Q: What does DFT (r2SCAN) give for NdOBr (neodymium oxide bromide) in P4/nmm?
A: The basal-plane hole effective mass is 2.1 mₑ and the hole effective mass along the c axis is 1.7 mₑ.